Simulation summary

HSE06 (relaxed in HSE06) predicts that F on O's site in amorphous InGaZnO4 of low density (5.24 g/cm³) (Fermi level at the conduction band minimum, against ½F2 and ½O2) (remark: a learned potential made the glass; not checked against measurements; some of its traps are shallow in r2SCAN, and may ionise in a larger cell) has a standard deviation over sites of the formation energy (charge -1) of 0.37 eV.